First-principles data

* beta-brass (CuZn) (Pm-3m): WC density of states within about 0.2 eV of the Fermi energy 0.244 states/eV per atom, average Fermi velocity 12.92 10⁵ m/s
* CdAgZn2 (Fm-3m): r2SCAN meta-GGA density of states within about 0.2 eV of the Fermi energy 0.165 states/eV per atom, average Fermi velocity 16.79 10⁵ m/s
* Ag2Co (No. 225): optB88-vdW (remark: doubtful: the average over energy may be far from the value at the Fermi level itself, and can even change the other way) density of states within about 0.2 eV of the Fermi energy 1.695 states/eV per atom
* MoNbN2 (No. 156), sheared by +2.25% between the [1-100] and [0001] axes: revTPSS density of states within about 0.2 eV of the Fermi energy 0.322 states/eV per atom
* WTi2VSi4 (Pmm2): WC density of states within about 0.2 eV of the Fermi energy 0.514 states/eV per atom
* Co2Pd (P-3m1), -1.5% uniaxial strain along [0001]: DFT (PBEsol) density of states within about 0.2 eV of the Fermi energy 0.886 states/eV per atom, average Fermi velocity 3.639 10⁵ m/s, spin polarization P close to the Fermi level -63.60 %, max. atomic spin moment ms 1.789 μB
* Ge (Ia-3): GFN1-xTB (tight binding) density of states within about 0.2 eV of the Fermi energy 0.176 states/eV per atom
* VHf3Se8, 2D slab: DFT (PBE) (remark: doubtful) density of states within about 0.2 eV of the Fermi energy 0.527 states/eV per atom
* Al3CuNi2 (No. 99), +2.4% uniaxial deformation along [001], cell otherwise fixed: LAK density of states within about 0.2 eV of the Fermi energy 0.347 states/eV per atom
* MoVCl4 (No. 10): DFT-LDA density of states within about 0.2 eV of the Fermi energy 0.533 states/eV per atom, spin polarization P close to the Fermi level 40.42 %, max. atomic spin moment ms 1.551 μB
* Al3RhRu2 (No. 164): DFT (PBE) density of states within about 0.2 eV of the Fermi energy 0.526 states/eV per atom, ħω_p (directional average) 5.601 eV, ωp (basal plane) 5.701 eV, c-axis Drude plasma frequency 5.394 eV, direction-averaged ρλ 10.32 10⁻¹⁶ Ω m², product of resistivity and electron mean free path in the ab plane 10.47 10⁻¹⁶ Ω m²
* Sr2RhO4 (I4/mmm): LAK density of states within about 0.2 eV of the Fermi energy 0.299 states/eV per atom, spin polarization P close to the Fermi level -89.78 %, max. atomic spin moment ms 0.636 μB
* V2SrAs2 (No. 164): DFT (PBE) density of states within about 0.2 eV of the Fermi energy 0.496 states/eV per atom
* LaTe3 (No. 63), +2% uniaxial deformation along [010], cell otherwise fixed: PBE+D3(BJ) density of states within about 0.2 eV of the Fermi energy 0.232 states/eV per atom, strain energy Es 2.005 meV/atom, uniaxial tensile stress (negative in compression) 1.024 GPa
* Zn2SrN2 (No. 10): r2SCAN+D3(BJ) (remark: doubtful: the average over energy may be far from the value at the Fermi level itself, and can even change the other way) density of states within about 0.2 eV of the Fermi energy 0.173 states/eV per atom
* Pb9Si (R3m): r2SCAN+rVV10 (remark: doubtful) density of states within about 0.2 eV of the Fermi energy 0.250 states/eV per atom
* Al (No. 225): r2SCAN meta-GGA density of states within about 0.2 eV of the Fermi energy 0.348 states/eV per atom, average Fermi velocity 15.40 10⁵ m/s
* MoReS2Se2 (P-6m2), +2.4% biaxial strain in the (0001) plane: r2SCAN meta-GGA density of states within about 0.2 eV of the Fermi energy 0.523 states/eV per atom
* Sn2Cu5Ag (No. 6), +2% (010) biaxial strain: DFT (PBE) density of states within about 0.2 eV of the Fermi energy 0.280 states/eV per atom
* NbTaP2 (No. 156): vdW-DF-cx (remark: doubtful) density of states within about 0.2 eV of the Fermi energy 0.421 states/eV per atom
* WAgO3 (No. 221): PBE+U (remark: doubtful) density of states within about 0.2 eV of the Fermi energy 0.234 states/eV per atom
* CuCo (No. 187): r2SCAN meta-GGA density of states within about 0.2 eV of the Fermi energy 0.580 states/eV per atom, average Fermi velocity 4.924 10⁵ m/s, spin polarization P close to the Fermi level -53.88 %, max. atomic spin moment ms 1.935 μB
* TiZrN2 (No. 164): DFT (PBEsol) density of states within about 0.2 eV of the Fermi energy 0.423 states/eV per atom, average Fermi velocity 3.668 10⁵ m/s
* Fe2BiLaO6 (No. 155): DFT (PBEsol) density of states within about 0.2 eV of the Fermi energy 0.567 states/eV per atom, spin polarization P close to the Fermi level -61.81 %, max. atomic spin moment ms 2.379 μB
* SiSn (No. 8), +1.5% uniaxial deformation along [010], cell otherwise fixed: r2SCAN meta-GGA density of states within about 0.2 eV of the Fermi energy 0.031 states/eV per atom, strain energy Es 2.227 meV/atom, uniaxial tensile stress (negative in compression) 1.764 GPa
* monteponite (CdO), same cell size and shape as CaO: DFT (PBEsol) (remark: doubtful) density of states within about 0.2 eV of the Fermi energy 0.053 states/eV per atom
* TiCuLa2S6 (No. 225): DFT (PBEsol) density of states within about 0.2 eV of the Fermi energy 0.293 states/eV per atom
* Pt2LaGeSi (No. 25): DFT (PBEsol) density of states within about 0.2 eV of the Fermi energy 0.530 states/eV per atom
* LiY3Pd2Ag2 (R-3m): DFT (PBE) density of states within about 0.2 eV of the Fermi energy 0.669 states/eV per atom
* WAsBr (No. 187): optB88-vdW density of states within about 0.2 eV of the Fermi energy 0.754 states/eV per atom
* CoFe2Mn (No. 156): LDA (VWN) density of states within about 0.2 eV of the Fermi energy 1.315 states/eV per atom, average Fermi velocity 2.822 10⁵ m/s
* AlCdHf4C2 (No. 187): DFT (PBEsol) density of states within about 0.2 eV of the Fermi energy 0.459 states/eV per atom